Calculated properties

[MVS] Ta2Si [I4/mcm, #140]: mean density of states in a window of roughly ±0.4 eV centred on EF = 0.488 states/eV per atom
[rVV10] ThOI2 [R3m, #160], sheet, 2-layer stack: E_vac − E_VBM = 5.9 eV